[r²SCAN] ZrHfC (F-43m): ρ_ph(300 K) along the best-conducting direction (r2SCAN) = 23.58 μΩ-cm, resistivity ratio of the least conductive to the most conductive direction at the r2SCAN level = 1.00, phonon-limited resistivity at 77 K from the Ziman formula (r2SCAN) = 2.97 μΩ-cm, temperature coefficient of resistivity (TCR) due to electron-phonon scattering at room temperature, calculated with r2SCAN = 0.409 % per K, Drude relaxation time at room temperature (r2SCAN) = 24.0 fs, Drude plasma frequency calculated with r2SCAN = 2.94 eV
[G0W0 from r2SCAN] Ir2ZnS4 (Fd-3m), start: r²SCAN: direct QP gap minus fundamental QP gap (G_0W_0 from r2SCAN) = 0.00 eV
[PBEsol] Hf2Sb (112) (P4/nmm): surface energy per unit area = 1.51 J/m²
[HSE06] Rb2GdThO3N (Pm): calculated band gap E_g = 3.07 eV